First-principles data

Calculations on RuO4 adsorbed on a full inhibitor layer of butylphosphonic acid (bound by BuPO3H2 + OH* → PC4H10O3* + H2O; 0.7 per nm²) on methylated amorphous SiO<sub>2</sub> with 2.8 Si-CH<sub>3</sub>/nm² and 1.4 OH/nm² (model of SiOCH) (10 Pa gas pressure, 1.45 nm² cell) with transition-state theory on optB88-vdW//r²SCAN+rVV10 (remark: not checked against measurements; one patch of a glass that a learned potential made; the slab may have a lower form; with estimated vibrations) yield a log10 of the equilibrium fractional coverage by the intact molecule, ignoring reactions (250 °C) of -7.6.
Calculations on bis(cyclopentadienyl)dihydridomolybdenum adsorbed on a full inhibitor layer of acetic acid (bound by AcOH → C2H3O2* + ½ H2; 7.4 per nm²) on bare W(110) (1.48 nm² cell, gas at 10 Pa) with transition-state theory on optB88-vdW//r²SCAN+rVV10 (remark: not checked against measurements; with estimated vibrations) yield a log10 of the equilibrium fractional coverage by the intact molecule, ignoring reactions (250 °C) of -8.1.